Computed values

Formula  Space group  Functional  Remark  ΔEf [eV per atom]  observed
ordered Sn₀.₆₂₅Si₀.₃₇₅  P-43m  PBE  -  0.1  -
K2TaNbO6  Fm-3m  PW91  doubtful: it includes the strain energy of another functional's geometry  -2.7  -
indium monobismuthide  Pmmn  PET-OMat-S (machine-learned potential)  -  0.0  -
Cs₂LiFeF₆  P-3m1  r2SCAN  doubtful: it includes the strain energy of another functional's geometry  -3.0  -
NbIr  P4/mmm  PBEsol  -  -0.5  -
ordered Cd₀.₇₅Mg₀.₂₅Te₀.₅Se₀.₅  Pm  WC  doubtful: it includes the strain energy of another functional's geometry  -0.6  -
MnP-type iridium monosilicide  Pnma  LDA  -  -0.7  formation enthalpy = -134 kJ/mol (298 K)
Ti₄NbN₅  I4/mmm  MACE-MPA-0 (machine-learned potential)  -  -1.6  -
ScTaB4  Pmmm  MACE-MPA-0 (machine-learned potential)  -  -0.9  -
ZnSiPAs  P3m1  PET-OMAD-S (machine-learned potential)  -  -0.2  -
ordered Ba₀.₅Sr₀.₅Hf₀.₅Ti₀.₅O₃  Pmmm  PBEsol  -  -3.4  -
fluorite-type SnO2  Fm-3m  optB88-vdW  doubtful: it includes the strain energy of another functional's geometry  -1.7  SnO2 (tetragonal, P42/mnm): formation enthalpy = -577.63 kJ/mol, or -1.9956 eV/atom (298 K)
LiLa4CoO8  Cmmm  PBE+U  -  -3.2  -
VWO₅  Amm2  PBE+rVV10L  doubtful: it includes the strain energy of another functional's geometry  -2.2  -
Li₃CrS₄  P-43m  LDA  -  -1.0  -
BeCd₄Zn₃S₈  Pm  r2SCAN+D4  doubtful: it includes the strain energy of another functional's geometry  -0.9  -